Simulation summary

Compound & Symmetry & System & Theory & Remark & Result \\
\hline
amorphous In-Ga-Zn oxide (In:Ga:Zn = 2:1:1) & - & Zn atom (bonded to 4 O; 3.98 Å from the defect) at an O vacancy holding one H (charge -1; as H on metal; the missing O was bonded to 3 In and 1 Zn; nearest metals Zn at 1.8 Å, In at 2.2 Å, In at 2.7 Å, In at 2.8 Å and In at 3.4 Å) & LAK on r2SCAN geometries & such values missed their lab check; a learned potential made the glass; it may ionize in a larger cell; metals trap two of the electrons, and in HSE06 such forms are almost never as stable as charge +1 & nuclear quadrupole coupling constant C_Q of ⁶⁷Zn -22.5 MHz \\
AlH3Cl/CoAl(110) with mixed Al/Co termination & - & - & rev-vdW-DF2 & - & q_Bader(ads) -0.21 e; ΔΦ upon adsorption (1 adsorbate per 0.91 nm²) 0.29 eV; largest harmonic frequency of the adsorbed species 1886 cm⁻¹ \\
clean Si(001) 2×1 & - & reaction BH3(g) → BH2* + H* (dissociative adsorption) at the two atoms of one dimer (bare Ge and bare Ge), 2.36 nm² cell & RPBE//r2SCAN+rVV10 & not checked against measurements & adsorption energy before reaction, E(adsorbed) − E(separated) -0.92 eV; E(product) − E(separated reactants) -0.90 eV \\
cristobalite-like GeSe2 & No. 122 & Ta substituting for Ge & G0W0 from r2SCAN + r2SCAN+rVV10 relaxation energies & spin-orbit coupling matters here, and is left out; less sure for a partly filled d or f shell; not converged with the cell's size; not checked against measurements & trap level Et − Ev (0/+) 1.28 eV \\
hydrogenated amorphous silicon carbonitride (a-SiCN:H, 39 at.% H, Si36N22C28H54 cell) & - & reaction Si-C + CH3OH → Si-OCH3 + H-C of one molecule with one Si-C bond, at one 1.96 Å bond picked for a low transition state, with the attacked Si bonded to 1 N and 3 C, and the leaving C to 1 H and 3 Si at angles of 102°, 111° and 121° to the bond & r2SCAN on r2SCAN+rVV10 geometries & not checked against measurements; the glass is a bond-switching model & energy of the pre-reaction complex relative to the gas-phase molecule and the bare glass 0.10 eV \\
silicon dangling bond with three oxygen back bonds near the interface between SiO2 and Si(001) (model 2) & - & 2.6 Å into the amorphous SiO2 from interface 1, total charge 0, reaction: Si• + HF → Si-F + H & LC-ωPBE & one path at one site in one model; the released atom ends up bonded, not free; may include a change elsewhere in the stack; the reactants have a lower arrangement; not checked against measurements & relative energy of the initial state (zero: separated neutral dangling bond and HF gas molecule) 0.47 eV \\
wurtzite BeO & No. 186 & diffusion of the Cu_{Be}-V_{Be} complex, path: the lowest for long-range travel within one plane, charge -2 & hybrid DFT (HSE06) & not checked against measurements & migration energy barrier 1.97 eV \\
gas-phase dissociation Ru(allyl)Br(CO) → Ru(allyl)(CO) + Br & - & - & ωB97M-V//ωB97X-D3(BJ) & not checked against measurements & BDE(0 K) 3.29 eV \\
C15 Ir2Y & No. 227 & r2SCAN structure & r2SCAN + spin-orbit coupling & - & product of bulk resistivity and electron mean free path, ρ₀λ, for constant mean free path 29.4 ×10⁻¹⁶ Ω m² \\
gaseous GaMe2(SiCl3)⁻ & - & doublet, anion of: dimethyl(trichlorosilyl)gallium & ωB97X-D3(BJ) & - & centre-to-ligand Ga–C distance 2.018 angstrom; d(Ga–Si) 2.423 angstrom; angle C-Ga-C 114 deg; angle between the Ga–C and Ga–Si bonds 109 deg \\
3R-MoS2 & No. 160 & Ta interstitial defect & r2SCAN+rVV10 & - & shortest Ta–S bond length, q = +3 2.42 angstrom \\
gas-phase ion-pair formation e⁻ + GaH3(SMe2) → GaH3⁻ + Me2S⁺ + e⁻ & - & - & PBE0-D3(BJ)//ωB97X-D3(BJ) & not checked against measurements & thermodynamic threshold energy at 0 K 8.87 eV \\